Simulation summary

Task: estimate the transition-state theory on ωB97M-V//r2SCAN+rVV10 result for bis(cyclopentadienyl)ruthenium adsorbed on a full inhibitor layer of butylphosphonic acid (bound by BuPO3H2 + OH* → PC4H10O3* + H2O; 3.4 per nm²), less one molecule per cell, on amorphous SiO2 surface with an OH density of 4.1 nm⁻² (A = 1.45 nm² per cell) (remark: not checked against measurements; one patch of a glass that a learned potential made; the slab has a lower form; with estimated vibrations).
Answer: Arrhenius activation energy for molecular desorption (250 °C) 0.94 eV, log10 k_des (k_des in s⁻¹) for desorption of the intact molecule at 150 °C 5.1, log10 k_des (k_des in s⁻¹) for desorption of the intact molecule at 250 °C 7.2 and log10 k_des (k_des in s⁻¹) for desorption of the intact molecule at 350 °C 8.7

Q: What does optB88-vdW//r2SCAN+rVV10 give for HfCl4 adsorbed on a full inhibitor layer of pyrrole (bound by pyrrole + OH* → C4H4N* + H2O; 3.3 per nm²), less one molecule per cell, on amorphous HfO2 surface with an OH density of 6.7 nm⁻² (A = 1.19 nm² per cell) (remark: not checked against measurements; includes a rearrangement of the surface; one patch of a glass that a learned potential made)?
A: The adsorption energy of the intact molecule, negative when bound is -2.16 eV.

Q: What does HSE06 ΔSCF on r2SCAN geometries give for a Zn atom (neighbours O at 1.84, 1.87 and 1.94 Å; nearest metal Ga at 2.71 Å; 2.36 Å from the defect) at an O vacancy (charge +2; the missing O was bonded to 1 In, 1 Ga and 1 Zn; nearest metals In at 2.3 Å, Zn at 2.4 Å, Ga at 2.7 Å, Zn at 2.9 Å and Zn at 3.5 Å) in reduced-density amorphous InGaZnO4 (ρ = 4.75 g cm⁻³) (remark: not checked against measurements; a learned potential made the glass; includes a lasting rearrangement of the glass; without the cell's charged background, about 0.2 eV higher per unit of positive charge)?
A: The Zn 2p core-level shift (CLS) from the mean Zn binding energy in the pristine film is 0.72 eV.

Task: estimate the r2SCAN ΔSCF on r2SCAN+rVV10 geometries result for a C atom (in C13H17HfO; bonded to 3 C and Hf; one of 2 alike) of reacted Hf(MeCp)2Me(OMe) (split into C13H17HfO (on Ru) and CH3 (on Ru)) on bare Ru(0001) (coverage 0.63 per nm²) (remark: not checked against measurements; other products may be lower).
Answer: core-level C 1s binding-energy shift (relative to C bonded to 3 C and Hf in gaseous Hf(MeCp)2Me(OMe), after adding the adsorbate-free surface's work function) -0.23 eV, initial-state part of the C 1s shift (relative to C bonded to 3 C and Hf in gaseous Hf(MeCp)2Me(OMe), after adding the adsorbate-free surface's work function) 1.87 eV and final-state (screening) part of the C 1s shift (relative to C bonded to 3 C and Hf in gaseous Hf(MeCp)2Me(OMe), after adding the adsorbate-free surface's work function) -2.10 eV